DFT-PBEsol predicts that Ta12RhAuSb2 (Pmm2) (-0.8% biaxial strain in the (001) plane) has a near-Fermi-level density of states (DOS, window half-width ≈ 0.4 eV) of 0.815 states/eV per atom, a strain-induced change in total energy of 3.177 meV per atom and a mean in-plane normal stress in the tension-positive convention of -3.729 GPa.

PBEsol+D3(BJ) gives InCd2Ag3Ba3Ge6 (#22) (+3.38% shear strain between [010] and [100]) a near-Fermi-level density of states (DOS, window half-width ≈ 0.4 eV) of 0.281 states/eV per atom.

DFT-r2SCAN gives WTaO4 (#31) a near-Fermi-level density of states (DOS, window half-width ≈ 0.4 eV) of 0.323 states/eV per atom.

vdW-DF3-opt1 gives CoMoNb (#1) a near-Fermi-level density of states (DOS, window half-width ≈ 0.4 eV) of 1.062 states/eV per atom.